Computed values

Calculations on the gas-phase reaction ZrCpF3 → ZrCpF2 + F with a collision-limit estimate on CCSD(T)//PBE0-D3(BJ) (remark: not checked against measurements) yield a log10 of an upper bound on the high-pressure rate constant in s⁻¹ (200 °C) of -51.6, a log10 of an upper bound on the high-pressure rate constant in s⁻¹ (300 °C) of -39.7 and a log10 of an upper bound on the high-pressure rate constant in s⁻¹ (400 °C) of -31.3.

With a collision-limit estimate on CCSD(T)//PBE0-D3(BJ), we obtain for the gas-phase reaction RuCl4 → RuCl3 + Cl (remark: not checked against measurements; a ground state's spin is unsure; the program warned about an electronic state) a log10 of an upper bound on the high-pressure rate constant in s⁻¹ (200 °C) of -7.2, a log10 of an upper bound on the high-pressure rate constant in s⁻¹ (300 °C) of -2.8 and a log10 of an upper bound on the high-pressure rate constant in s⁻¹ (400 °C) of 0.3.